Computed values

HSE06 + Boltzmann transport with a constant mean free path predicts that SrNi2Ge in P63/mmc, #194 (r2SCAN structure) (remark: the same calculation in r2SCAN missed its lab check; so anisotropic that a polycrystal's value can lie far from the mean) has a 295 K Hall concentration (unsigned, from the mean Hall coefficient) of 8.59 ×10²² cm⁻³ and a μH(295 K) per nm of mean free path of 0.676 cm²/(V s).

r2SCAN-D4//ωB97X-D3(BJ) gives gaseous NbI4 (name: niobium tetraiodide) (remark: not checked against measurements; probably a little low, as the bonds to iodine come out too short) an electron affinity at the fixed neutral geometry of 2.48 eV and an anion vertical detachment energy of 2.84 eV.

transition-state theory on optB88-vdW//r2SCAN+rVV10 predicts that HfCl4 adsorbed on clean W(110) (1.13 nm² cell, gas at 10 Pa) (remark: not checked against measurements) has a lg θeq for molecular adsorption at 250 °C, with no reactions considered of 0.0.

transition-state theory on r2SCAN+rVV10 gives the reaction O-H* + AlMe3 → O-AlMe2* + CH4 (AlMe3 = trimethylaluminium) on amorphous Al2O3 surface with an OH density of 7.2 nm⁻² (1.11 nm² cell, gas at 10 Pa) (remark: this method missed its lab check on sticking probabilities; a lower path may exist; one patch of a glass that a learned potential made; the slab has a lower form) a common logarithm of the rate coefficient for the reverse process (per second) at 250 °C of -7.2 and a log10 of the reactive sticking coefficient at 250 °C of 0.0.

r2SCAN+rVV10//rev-vdW-DF2 predicts that the reaction Ti(N(CH3)2)2(NH3)* → Ti(N(CH3)2)2* + NH3* on N/Ti-terminated TiN(100) (remark: the same calculation in rev-vdW-DF2 missed its lab check) has an energy barrier for the surface reaction from the adsorbed initial state of 0.52 eV.

r2SCAN meta-GGA gives S solute at the Σ9(114)[1-10] STGB in fcc Cu (substituting on the most open Cu site, one solute atom per 1.08 nm²) (remark: this method missed its lab check) a dopant or impurity segregation energy, bulk Cu substitutional site as zero (negative if trapped) of -0.18 eV.

r2SCAN meta-GGA predicts that Mo on Rh's site at the antiphase boundary on (110) in RhAl in Pm-3m (with a shift of 1/2[1-11], after sliding sideways from the ideal structure) has a Bader charge on Mo at the site closest to the fault plane of -1.02 e, a d_min(Mo–X) at the site nearest the fault plane, X = any neighboring atom of 2.598 Å, a net atomic charge of Mo from Bader analysis, far from the fault of -2.16 e, a nearest-neighbor distance of Mo far from the fault of 2.571 Å and a relaxation volume Ω_rel in the bulk-like region distant from the fault of 3.2 Å^3.

DFT (PBEsol) predicts that wurtzite Al0.67Sc0.33N with Be on 18.8% of the cation sites and compensating vacancies on 6.25% of the N sites (stress-free, one quasi-random Al23Sc16Be9N45 cell, single domain) (remark: not checked against measurements) has an elastic tensor component C11 of 238 GPa, an elastic tensor component C12 of 135 GPa, an elastic tensor component C13 of 114 GPa, an elastic tensor component C33 of 150 GPa and an elastic tensor component C44 of 94 GPa.

HSE06 + a hydrogenic model with r2SCAN's band mass predicts that Ge on the In site in zinc-blende InAs (remark: spin-orbit coupling matters here, and is left out; this method missed its lab check) has a charge-state transition level (+1/0) referenced to the VBM of 0.43 eV and a charge-state transition level (+1/0) under the CBM of 0.00 eV.

RPBE on r2SCAN geometries gives Ta on the Al site in NiAl in Pm-3m, #221 (rich limits set by the pure elements or spontaneous vacancies, ignoring other compounds) (remark: not checked against measurements) an E_sol(Ta), Ni-rich, μ_Ta = E_bulk(Ta) of -0.06 eV and an E_sol(Ta), Al-rich, μ_Ta = E_bulk(Ta) of 0.98 eV.

r2SCAN meta-GGA predicts that Ru on the Zr site in monoclinic ZrO2 in P21/c, #14 (net spin 0 μB at charge -2 and 1 μB at charge -3) (remark: a lower electronic state was found; one charge is never the lowest (negative U); one vibration describes it poorly; one charge would lose its carrier to a band; such values missed their lab check) has a Huang–Rhys S of the final charge state -2 after a vertical transition at the geometry of charge state -3 of 75, an effective phonon energy at charge -2, -2/-3 configuration coordinate of 26 meV and an effective phonon energy at charge -3, -2/-3 configuration coordinate of 24 meV.

HSE06 hybrid DFT gives an O atom (bonded to 3 In at 2.06 to 2.13 Å; 3.1 Å from the defect's centre; 2.8 Å into the amorphous In2O3 from the interface) at an O vacancy with added NH (charge 0; 1.0 Å into the amorphous In2O3 from the interface) in a stack of a-HfO2/a-In2O3 stack (remark: one small model of the interface) an IAO partial charge on O in the ground state of -0.83 e.